| Crystal | Symmetry | Case | Theory | Remark | Result |
|---|---|---|---|---|---|
| AgCa2N | Cmcm | neutral interstitial boron, 32-atom simulation cell | HSE06 | - | theoretical HOMO-LUMO gap 0.000 eV |
| InAl3N3P | Pm | Sb substituting for P, 1 in 4 | HSE06 | doubtful: the k-points may have missed a band edge, or a crossing of bands | theoretical HOMO-LUMO gap 0.113 eV |
| WYN2 | Pnma | substitutional carbon on the nitrogen site (next to 3 W and 3 Y), substituted fraction x = 1/16 | PBEsol | - | theoretical HOMO-LUMO gap 0.000 eV |
| ordered Ga0.375Al0.625As | Pm | neutral arsenic vacancy defect (site 3 of 8), 32-atom simulation cell | CAM-B3LYP | - | theoretical HOMO-LUMO gap 1.879 eV; net spin magnetic moment per cell 1 Bohr magnetons; maximum local spin moment 0.127 Bohr magnetons |
| SnSi5Ge6 | P2 | neutral silicon interstitial, 24-atom simulation cell | HSE06 | - | theoretical HOMO-LUMO gap 0.000 eV |
| γ-TeO2 | P212121 | As substituting for O (next to 1 Te), 1 in 16 | PBEsol+D3(BJ) | - | theoretical HOMO-LUMO gap 0.479 eV |
| Pt4Ti4Ge3Si | R3m | substitutional vanadium on the titanium site (site 1 of 4), substituted fraction x = 1/12 | r2SCANh | - | theoretical HOMO-LUMO gap 0.866 eV; net spin magnetic moment per cell 1 Bohr magnetons; maximum local spin moment 1.493 Bohr magnetons |
| In8PAs6Sb | Cm | - | rev-vdW-DF2 | - | theoretical HOMO-LUMO gap 0.000 eV |
| SnMgO2 | Aem2 | neutral oxygen interstitial, 32-atom simulation cell | rVV10 | - | theoretical HOMO-LUMO gap 0.402 eV |
| InScYN3 | P2/m | neutral yttrium vacancy defect, 24-atom simulation cell | HSE06 | - | theoretical HOMO-LUMO gap 0.000 eV |
| Cd3S2Te | P3m1 | neutral Cd-on-Te antisite, 24-atom cell | HSE06 | - | theoretical HOMO-LUMO gap 0.000 eV; maximum local spin moment 0.080 Bohr magnetons |
| stannite HgCu2GeS4 | - | substitutional palladium on the mercury site, substituted fraction x = 1/4 | r2SCANh | - | theoretical HOMO-LUMO gap 0.000 eV |
| InB4PSb4 | I-4 | neutral antimony interstitial, 30-atom simulation cell | PBEsol | - | theoretical HOMO-LUMO gap 0.000 eV |
| In3NP2 | I-4m2 | substitutional gallium on the indium site (next to 2 N and 2 P), substituted fraction x = 1/15 | PBEsol | - | theoretical HOMO-LUMO gap 0.000 eV |
| BiInAg4 | F-43m | neutral antisite silver on the indium sublattice, 24-atom simulation cell | r2SCAN | - | theoretical HOMO-LUMO gap 0.000 eV |
| Ag2GeSiTe4 | Fmm2 | substitutional indium on the germanium site, substituted fraction x = 1/4 | r2SCAN | - | theoretical HOMO-LUMO gap 0.000 eV |
| Sb2Se2Te | R3m | substitutional nickel on the antimony site (next to 3 Se and 3 Te), substituted fraction x = 1/14 | rVV10 | - | theoretical HOMO-LUMO gap 0.000 eV |
| Al4PbTi11O2 | Pm | near configuration | r2SCAN+rVV10 | - | theoretical HOMO-LUMO gap 0.000 eV |
| AlGa3In4Sb8 | Cm | neutral interstitial oxygen, 32-atom simulation cell | r2SCAN+rVV10 | - | theoretical HOMO-LUMO gap 0.049 eV |
| Ga4PAs2Sb | Pm | neutral gallium vacancy defect (next to 3 As and 1 Sb), 32-atom simulation cell | PBEsol | - | theoretical HOMO-LUMO gap 0.000 eV |
| Sn7Ru3 | Im-3m | substitutional iron on the tin site (7-fold site), substituted fraction x = 1/28 | HSE06 | doubtful | theoretical HOMO-LUMO gap 0.128 eV; net spin magnetic moment per cell 4 Bohr magnetons |
| laitakarite (Bi4Se3) | - | substitutional gold on the bismuth site (3-fold site), substituted fraction x = 1/16 | rVV10 | - | theoretical HOMO-LUMO gap 0.000 eV |
| ScHf2NbO8 | C2 | N substituting for O (4-fold site), 1 in 16 | DSH | - | theoretical HOMO-LUMO gap 2.873 eV; net spin magnetic moment per cell 1 Bohr magnetons; maximum local spin moment 0.620 Bohr magnetons |
| tetragonal VLaO4 | I41/amd | substitutional tantalum on the lanthanum site, substituted fraction x = 1/6 | r2SCAN0 | - | theoretical HOMO-LUMO gap 3.530 eV; net spin magnetic moment per cell 2 Bohr magnetons; maximum local spin moment 0.753 Bohr magnetons |
| Hf2PbSrO6 | Amm2 | substitutional gold on the lead site, substituted fraction x = 1/4 | PBEsol | - | theoretical HOMO-LUMO gap 0.373 eV |
| Ge2Si | Cm | neutral germanium vacancy defect (site 4 of 8), 72-atom simulation cell | PBEsol | - | theoretical HOMO-LUMO gap 0.000 eV |
| PdCa3Ba | I4mm | substitutional gold on the palladium site, substituted fraction x = 1/5 | AM05 | - | theoretical HOMO-LUMO gap 0.000 eV |
| Ga3In2As4Sb | I-4m2 | neutral antisite antimony on the gallium sublattice (site 2 of 2), 30-atom simulation cell | HSE06 | - | theoretical HOMO-LUMO gap 0.000 eV |
| Sb2STe2 | Cm | Br substituting for S (3-fold site), 1 in 6 | HSE06+D3(BJ) | - | theoretical HOMO-LUMO gap 0.000 eV |
| Al2Ga6NP7 | Cm | neutral aluminum vacancy defect (site 2 of 2), 48-atom simulation cell | HSE06 | doubtful: the moment doesn't fit the electron count, so bands are partly filled on this k-mesh | theoretical HOMO-LUMO gap 0.000 eV; net spin magnetic moment per cell 2 Bohr magnetons; maximum local spin moment 0.326 Bohr magnetons |
| SrRu2O6 | P-31m | - | GAM | - | theoretical HOMO-LUMO gap 0.000 eV |
| h-GaTe | - | substitutional cobalt on the tellurium site, substituted fraction x = 1/16 | PBEsol | - | theoretical HOMO-LUMO gap 0.000 eV |